cubic MgAu(100) deposited on orthorhombic Te₂SO₇(010) was studied in r2SCAN+rVV10 with HSE06 band edges (remark: this method failed a lab check: a barrier's change between two metals on one substrate), where its electron barrier equals 2.16 eV and its hole barrier equals 2.67 eV.
W_Ni at the NiSi₂(110)/Si(110) interface (impurity sheet density 1.59×10¹⁴ cm⁻²) was studied in r2SCAN meta-GGA (remark: another sort of site lies lower; a nearly equal site gives another shift; an idealized interface; this method failed its lab check), where its electron barrier equals 0.33 eV and its hole barrier equals 0.45 eV.
P-6m2 NbN(10-10) on Ia-3 Lu2O3(110) was studied in r2SCAN+rVV10 with HSE06 band edges (remark: this method failed a lab check: a barrier's change between two metals on one substrate), where its electron barrier equals 2.27 eV and its hole barrier equals 3.44 eV.
tetragonal Ni₃P(110) deposited on cubic BeS(110) was studied in r2SCAN+rVV10 with HSE06 band edges (remark: this method failed a lab check: a barrier's change between two metals on one substrate), where its electron barrier equals 1.74 eV and its hole barrier equals 2.34 eV.
Within r2SCAN with HSE06 band edges, a Rh contact on BeTe(110) (remark: this method failed a lab check: a barrier's change between two contacts on one III–V crystal; this method failed a lab check: a barrier's change between two nitrides or other such compounds on Si or Ge) is found to have an electron barrier of 1.99 eV and a hole barrier of 0.42 eV.
Within r2SCAN with HSE06 band edges, a PdH contact on GaN(0001) (remark: this method failed its lab check) is found to have an electron barrier of 1.70 eV and a hole barrier of 1.45 eV.
Within r2SCAN+rVV10 with HSE06 band edges, the Ni(001)–scheelite-structured CaWO₄(001) interface is found to have an electron barrier of 1.42 eV.
a-TaO₁.₈₂N₀.₄₅/Si was studied in r2SCAN with hybrid band edges (remark: a learned potential made the glass; this method failed its lab check), where its electron barrier equals 0.423 eV and its hole barrier equals 2.636 eV.
the Au/GaAs interface with Au(001) ∥ GaAs(001) was studied in r2SCAN meta-GGA (remark: an idealized interface; this method failed its lab check on Si and Ge), where its electron barrier equals 0.60 eV and its hole barrier equals 0.36 eV.
Y3Si5 on AlP(001) was studied in r2SCAN with HSE06 band edges (remark: this method failed a lab check: a barrier's change between two contacts on one III–V crystal; this method failed a lab check: a barrier's change between two nitrides or other such compounds on Si or Ge), where its electron barrier equals 0.45 eV and its hole barrier equals 1.81 eV.
monolayer α-In₂Se₃ (octahedral In down) in contact with Sb(011̄2) was studied in r2SCAN+rVV10 with HSE06 band edges (remark: this method failed a lab check: a barrier's change between two contacts, against spectra), where its electron barrier equals -0.361 eV and its hole barrier equals 1.899 eV.
MoAl5 on AlN(000-1) was studied in r2SCAN with HSE06 band edges (remark: this method failed its lab check), where its electron barrier equals 2.14 eV and its hole barrier equals 3.46 eV.
monolayer HfSe₂ in contact with Re(0001) was studied in r2SCAN+rVV10 with HSE06 band edges (remark: this method failed a lab check: a barrier's change between two contacts, against spectra), where its electron barrier equals 0.216 eV and its hole barrier equals 0.92 eV.
S_N at the Pt(311)/GaN(101̄0) interface (impurity sheet density 2.02×10¹⁴ cm⁻²) was studied in HSE06 hybrid DFT (remark: a lone dopant may differ; an idealized interface; the same calculation in r2SCAN failed its lab check on Si and Ge), where its electron barrier equals 1.35 eV and its hole barrier equals 1.84 eV.
Within r2SCAN with HSE06 band edges, a Ti₂N contact on AlN(0001̄) (remark: this method failed its lab check) is found to have an electron barrier of 2.13 eV and a hole barrier of 3.48 eV.
Within r2SCAN+rVV10 with HSE06 band edges, the AgMg(110)–fluorite-structured CaF₂(111) interface is found to have an electron barrier of 2.30 eV.
a VCoSi contact on H-terminated diamond(001) was studied in r2SCAN with HSE06 band edges (remark: this method failed its lab check), where its electron barrier equals 4.92 eV and its hole barrier equals 0.37 eV.
Fm-3m Ir(100) on F-43m TiPtGe(100) was studied in r2SCAN+rVV10 with HSE06 band edges (remark: this method failed a lab check: a barrier's change between two metals on one substrate), where its electron barrier equals 0.99 eV and its hole barrier equals 0.51 eV.
B35 CoSn(0001) deposited on zircon-type NbBO₄(110) was studied in r2SCAN+rVV10 with HSE06 band edges (remark: this method failed a lab check: a barrier's change between two metals on one substrate), where its electron barrier equals 0.59 eV and its hole barrier equals 3.72 eV.
Within r2SCAN with HSE06 band edges, a Fe₂CuGe₂ contact on AlN(0001̄) (remark: this method failed its lab check) is found to have an electron barrier of 2.79 eV and a hole barrier of 2.82 eV.
R-3m Y2C(0001) on I-42d CuInTe2(103) was studied in r2SCAN+rVV10 with HSE06 band edges (remark: this method failed a lab check: a barrier's change between two metals on one substrate), where its electron barrier equals 0.16 eV and its hole barrier equals 0.67 eV.
Within r2SCAN with HSE06 band edges, PdCu on GaAs(001) (remark: this method failed its lab check) is found to have an electron barrier of 0.66 eV and a hole barrier of 0.57 eV.
Within r2SCAN+rVV10 with HSE06 band edges, cubic ZrC(100) deposited on cubic antiperovskite Sr₃BiN(100) (remark: this method failed a lab check: a barrier's change between two metals on one substrate) is found to have an electron barrier of 0.61 eV.
Within r2SCAN+rVV10 with HSE06 band edges, orthorhombic PtSi(100) deposited on monoclinic NdPO₄(001) (remark: this method failed a lab check: a barrier's change between two metals on one substrate; 4f levels left out) is found to have an electron barrier of 3.19 eV and a hole barrier of 4.33 eV.
Within r2SCAN with HSE06 band edges, a Pd₂Ge contact on Si(111) is found to have an electron barrier of 0.55 eV and a hole barrier of 0.57 eV.
Within r2SCAN+rVV10 with HSE06 band edges, monolayer MoSSe (S side down) in contact with TaN(110) (remark: this method failed a lab check: a barrier's change between two contacts, against spectra) is found to have an electron barrier of 0.649 eV and a hole barrier of 1.298 eV.
Within r2SCAN+rVV10 with HSE06 band edges, P4132 Nb3Al2C(110) on P-4m2 AlInP2(100) [zincblende (110)] (remark: this method failed a lab check: a barrier's change between two metals on one substrate) is found to have an electron barrier of 0.91 eV and a hole barrier of 1.28 eV.
a Pd₅B₂ contact on GaN(0001̄) was studied in r2SCAN with HSE06 band edges (remark: this method failed its lab check), where its electron barrier equals 0.40 eV and its hole barrier equals 2.75 eV.
Within r2SCAN with HSE06 band edges, a Ni₂Si contact on InGaAs₂(001) (remark: this method failed a lab check: a barrier's change between two contacts on one III–V crystal; this method failed a lab check: a barrier's change between two nitrides or other such compounds on Si or Ge) is found to have an electron barrier of -0.04 eV and a hole barrier of 0.56 eV.
Within r2SCAN with HSE06 band edges, Lu3Si5 on AlN(0001) (remark: this method failed its lab check) is found to have an electron barrier of 2.65 eV and a hole barrier of 2.96 eV.
an Ir₂Si contact on AlGaN₂(101̄0) was studied in r2SCAN with HSE06 band edges (remark: this method failed its lab check), where its electron barrier equals 2.15 eV and its hole barrier equals 2.03 eV.
Pt3Pb on Ge(001) was studied in r2SCAN with HSE06 band edges (remark: this method failed its lab check), where its electron barrier equals 0.65 eV and its hole barrier equals 0.01 eV.